Computed values

Compound & System & Theory & Remark & Result \\
\hline
0.50 ML O/W(110) in the (2×1) phase (3-fold hollow sites) & reaction RuCp2 → C10H9Ru* + H* (by C-H scission, with the H going to the surface's O; RuCp2 = bis(cyclopentadienyl)ruthenium), 1.13 nm² surface unit cell & r2SCAN+rVV10 & this method missed its lab check on barriers & activation barrier from the adsorbed state 0.62 eV; ΔETS (vs. separated reactants) -0.18 eV \\
wurtzite CoO(0001) with 5.7 bridging OH per nm² (a model of cobalt's native oxide) & MoO2Cl2 adsorbed on a full inhibitor layer of acetylacetone (enol) (bound by Hacac + OH* → C5H7O2* + H2O; 2.8 per nm²), 1.40 nm² cell & r2SCAN+rVV10 & not checked against measurements; includes a rearrangement of the surface & adsorption energy of the intact molecule, negative when bound -2.55 eV \\